Simulation summary

Compound  Symmetry  Case  Theory  Result
Hf2CCd  R3m  using the Hf2CSn cell parameters  r2SCAN+rVV10  mean density of states in a window of roughly ±0.2 eV centred on EF 0.538 states/eV per atom; ⟨vF⟩ 3.936 10⁵ m/s
In2GaBSb4  Pmm2  -  LDA  mean density of states in a window of roughly ±0.2 eV centred on EF 0.065 states/eV per atom
francium nickel hydride FrNiH  Cmcm  using the FrPdH cell parameters  r2SCAN+rVV10  mean density of states in a window of roughly ±0.2 eV centred on EF 0.442 states/eV per atom
MgCo2Al3 intermetallic  P4/mmm  -  r²SCAN  mean density of states in a window of roughly ±0.2 eV centred on EF 0.439 states/eV per atom; unscreened plasma energy averaged over polarisation directions 4.798 eV; in-plane Drude plasma frequency 4.381 eV; intraband plasma energy for polarisation parallel to the c axis 5.538 eV; bulk resistivity × MFP, directional mean 12.56 10⁻¹⁶ Ω m²; ab-plane ρ × λ 14.51 10⁻¹⁶ Ω m²